the PtSe2(1L)/Al2Se3(1L) stack (polar Al2Se3, α-In2Se3 prototype) (1×1 on 1×1 cells, the polar layer strained to fit, as the polar layer's dipole switches from away from PtSe2 to toward it) was studied in rev-vdW-DF2 (remark: not checked against measurements; sensitive to the choice of valence shells), where its change in energy equals 0.89 meV/Å². Within rev-vdW-DF2, a single SnS2 sheet placed on a single polar sheet of CuGaP2Se6 (√3×√3 on 1×1 cells, rotated by 30°, the polar layer strained to fit, as the polar layer's dipole switches from away from SnS2 to toward it) (remark: not checked against measurements; sensitive to the choice of valence shells) is found to have a change in energy of -1.07 meV/Å². 1L H-WTe2 on polar 1L CuInP2S6 (√3×√3 on 1×1 cells, rotated by 30°, the polar layer strained to fit, as the polar layer's dipole switches from away from H-WTe2 to toward it) was studied in rev-vdW-DF2 (remark: not checked against measurements; sensitive to the choice of valence shells), where its change in energy equals -1.36 meV/Å².